Computed values

When BeZnSn2As4 (I-4, no. 82) (temperature: 300, bands: hse06, carriers: electrons, doping: 19) is calculated with phonons at Γ and the response to a field (r2SCAN), the relative permittivity εr (static, AMSET input) is 14.4 and the effective polar phonon energy is 28 meV.

We ran r2SCAN on GdI2Br (C2/m, no. 12) and found that its formation enthalpy is -1.79 eV/atom.